InGaZnO<sub>4</sub> (indium gallium zinc oxide) (P2/m), Ga<sub>i</sub> center, cation-ordered structure, total magnetic moment 0 μB for q = +3 and 1 μB for q = +2, metastable configuration at q = +3
functional: DFT-r2SCAN
remark: the same atoms are lower as another defect; one charge is never the lowest (negative U)
mass-weighted lattice relaxation ΔQ between the +3 and +2 charge states: 2.19 amu^½ Å
max. atomic displacement, +3/+2: 0.17 angstrom

a Si dangling bond (backed by three N) near the interface of Si3N4 on the polar faces of GaN, 1.0 Å into the amorphous Si3N4 from interface 2, the N face, (000-1), of GaN against Si3N4, total charge 0, reaction: Si• + H2 → Si-H + H
functional: DFT-r2SCAN
remark: one path at one site in one model; the products have a lower arrangement; only H's modes are counted; not checked against measurements
ZPE correction to the forward barrier (H): -0.151 eV
zero-point energy contribution to the forward reaction barrier for deuterium: -0.107 eV
zero-point vibrational energy correction to the reverse activation barrier, ordinary hydrogen (¹H): -0.059 eV
zero-point energy correction to the reverse barrier for deuterium: -0.042 eV
change in reaction energy due to zero-point energy, for hydrogen: -0.092 eV
ZPE(final state) − ZPE(initial state), D isotope: -0.065 eV

quartz (silicon(IV) oxide) (P3<sub>2</sub>21), As<sub>Si</sub>-C<sub>Si</sub> complex, charge 0, spin 1/2, about C1 symmetry, nucleus: O with 1 Si at 1.62 Å and 1 As at 1.73 Å, 1.73 Å from the atom with the most spin, the higher in isotropic coupling's size of 2 such
functional: r2SCAN on HSE06 geometries
remark: this charge is never the stable one
¹⁷O quadrupolar coupling constant C<sub>Q</sub>: -7.76 MHz
site spin magnetisation (Voronoi-cell integration): 0.045 electrons

gas-phase dissociation Ta(NEt)Cl3 → TaCl3 + NEt
functional: ωB97M-V//ωB97X-D3(BJ)
remark: not checked against measurements; a ground state's spin is unsure; spin-contaminated
0 K bond dissociation energy: 5.94 eV